First-principles data

Within DFT-PBEsol, Nb2KRbO6 (Amm2, #38) (m/n superlattice, m = 1, n = 1) is found to have an orientationally averaged electronic relative permittivity εr,∞ of 5.506 and a directionally averaged long-wavelength refractive index of 2.347.
Cu3KCsRbP2 (R3m, #160) (m/n superlattice, m = 1, n = 1) was studied in DFT-PBEsol, where its orientationally averaged electronic relative permittivity εr,∞ equals 7.308 and its directionally averaged long-wavelength refractive index equals 2.703.
Al2AuAgS4 (P3m1, #156) (m/n superlattice, m = 1, n = 1) was studied in DFT-PBEsol, where its orientationally averaged electronic relative permittivity εr,∞ equals 9.415 and its directionally averaged long-wavelength refractive index equals 3.068.
Within DFT-PBEsol, MgP2 (I4122, #98) (remark: doubtful) is found to have an orientationally averaged electronic relative permittivity εr,∞ of 9.139 and a directionally averaged long-wavelength refractive index of 3.023.
Within DFT-PBEsol, KTiO3 (C2/m) is found to have an orientationally averaged electronic relative permittivity εr,∞ of 5.201 and a directionally averaged long-wavelength refractive index of 2.281.
InAuHf (F-43m, #216) was studied in DFT-PBEsol (remark: doubtful), where its orientationally averaged electronic relative permittivity εr,∞ equals 21.57 and its directionally averaged long-wavelength refractive index equals 4.645.
AgKBr2 (Pmmn, #59) (m/n superlattice, m = 2, n = 2) was studied in DFT-PBEsol, where its orientationally averaged electronic relative permittivity εr,∞ equals 3.860 and its directionally averaged long-wavelength refractive index equals 1.965.